DFT results

We ran optB88-vdW on Ti replacing Pt in BPt2 (P6_3/mmc, No. 194) (1 in every 16 substituted) (remark: doubtful: it includes the strain energy of another functional's geometry) and found that its substitution energy is -1.43 eV. We ran r2SCAN on Ag replacing Ni (5-fold site) in CuNi3Sb4Sr2 (C222, No. 21) (1 in every 9 substituted) and found that its substitution energy is 0.53 eV. When Ni replacing Fe in Al5FeSc (P4/mmm, No. 123) (1 in every 4 substituted) is calculated with SCAN (remark: doubtful: it includes the strain energy of another functional's geometry), the substitution energy is -1.17 eV. We ran vdW-DF2 on Cr replacing W in hexagonal CW (1 in every 18 substituted) (remark: doubtful: it includes the strain energy of another functional's geometry) and found that its substitution energy is 0.60 eV. When Sn replacing Ge (site 2 of 5) in C9Ge5Si2 (P1, No. 1) (1 in every 15 substituted) is calculated with vdW-DF3-opt1 (remark: doubtful: it includes the strain energy of another functional's geometry), the substitution energy is 1.27 eV. When Sn substituting for Ge in CuInGeO4 (Cc) (1 in 4) is calculated with PBEsol, the substitution energy is 0.93 eV. We ran r2SCAN on Se replacing S (site 3 of 8) in NbS4W (R3m, No. 160) (1 in every 24 substituted) (remark: doubtful: it includes the strain energy of another functional's geometry) and found that its substitution energy is 0.45 eV. When C replacing O in antiperovskite Ca3OSn (Pm-3m, No. 221) (1 in every 8 substituted) is calculated with r2SCAN, the substitution energy is 7.62 eV. We ran PET-OMAD-S (machine-learned potential) on N replacing C (site 1 of 3) in C6Ti5Zr (P-3m1, No. 164) (1 in every 24 substituted) and found that its substitution energy is -2.61 eV. When Sn replacing Ga (site 1 of 3) in Au3CuGa4Sr2 (C222, No. 21) (1 in every 12 substituted) is calculated with PET-OMat-S (machine-learned potential), the substitution energy is 0.04 eV. When Bi replacing Te (site 1 of 3) in Ca6SeTe5 (C2/m, No. 12) (1 in every 20 substituted) is calculated with PET-OMat-S (machine-learned potential), the substitution energy is 2.40 eV. When Hg replacing In in InS (Pnnm, No. 58) (1 in every 16 substituted) is calculated with PBEsol, the substitution energy is 1.38 eV. When Si replacing In (site 2 of 2) in AgIn3Ti12 (P4/mmm, No. 123) (1 in every 6 substituted) is calculated with vdW-DF-C09 (remark: doubtful: it includes the strain energy of another functional's geometry), the substitution energy is -1.45 eV. We ran r2SCAN on Bi substituting for Ge in GeCr2VSe6 (R3) (1 in 4) and found that its substitution energy is -0.02 eV. We ran r2SCAN on Nb replacing W (next to 6 V and 2 W) in V3W5 (Im-3m, No. 229) (1 in every 20 substituted) and found that its substitution energy is 0.28 eV. When Pt replacing Cu in Ca3Cu4Ga4 (I-43m, No. 217) (1 in every 16 substituted) is calculated with PET-OMAD-S (machine-learned potential), the substitution energy is -1.30 eV. We ran HSE06 on Mo substituting for V in VW (Pm-3m) (1 in 16) and found that its substitution energy is -0.14 eV. We ran LDA on Au replacing Pt (site 1 of 3) in Ge3HfPt4Sr2 (C222, No. 21) (1 in every 12 substituted) (remark: doubtful: it includes the strain energy of another functional's geometry) and found that its substitution energy is 0.72 eV. We ran r²SCAN+rVV10 on S replacing Br (site 2 of 3) in Br3CuFeI (P1, No. 1) (1 in every 12 substituted) (remark: doubtful: it includes the strain energy of another functional's geometry) and found that its substitution energy is 1.43 eV. When In replacing Ge (site 1 of 2) in GePd2 (P31m, No. 157) (1 in every 9 substituted) is calculated with PET-OMat-S (machine-learned potential), the substitution energy is 0.75 eV. We ran PBEsol on Si substituting for Al (next to 8 Al, 1 Mo, 1 Ti and 2 W) in TiWMoAl9 (Fmm2) (1 in 27) and found that its substitution energy is 0.36 eV. We ran N12 on Sr substituting for Ba (site 2 of 4) in Ba7Al13 (P-3m1) (1 in 14) (remark: doubtful: it includes the strain energy of another functional's geometry) and found that its substitution energy is -0.02 eV. We ran r2SCAN on Cu replacing Co in A15 CoV3 (1 in every 8 substituted) and found that its substitution energy is 0.87 eV. When Sr substituting for Nb in beta-Nb2C (P-31m) (1 in 18) is calculated with optB88-vdW (remark: doubtful: it includes the strain energy of another functional's geometry), the substitution energy is 4.25 eV. We ran LDA on N replacing C in CGe3Si4 (Pmm2, No. 25) (1 in every 4 substituted) (remark: doubtful: it includes the strain energy of another functional's geometry) and found that its substitution energy is -1.96 eV. When Cd replacing Cu (site 2 of 4) in Cu3GaIn2Se6 (C2, No. 5) (1 in every 6 substituted) is calculated with LDA (remark: doubtful: it includes the strain energy of another functional's geometry), the substitution energy is 0.43 eV. We ran PBEsol on N replacing O (next to 1 Si) in GeO8Si2Sn (P-4, No. 81) (1 in every 16 substituted) and found that its substitution energy is 5.00 eV. When Se replacing Pt in PtTe (R-3m, No. 166) (1 in every 14 substituted) is calculated with rVV10 (remark: doubtful), the substitution energy is 1.05 eV. We ran HSE06 on Ge replacing C in CSi5 (P-4m2, No. 115) (1 in every 8 substituted) and found that its substitution energy is -0.52 eV. When Al replacing Sn in Cd3Se4Sn (I-42m, No. 121) (1 in every 4 substituted) is calculated with LDA (remark: doubtful: it includes the strain energy of another functional's geometry), the substitution energy is -0.73 eV. When K replacing Sr in orthorhombic HfO3Sr (Pnma, No. 62) (1 in every 8 substituted) is calculated with AM05 (remark: doubtful: it includes the strain energy of another functional's geometry), the substitution energy is 4.65 eV. When Li replacing Pd (5-fold site) in AgCa2Pd3Sb4 (C222, No. 21) (1 in every 9 substituted) is calculated with PBEsol, the substitution energy is 0.42 eV.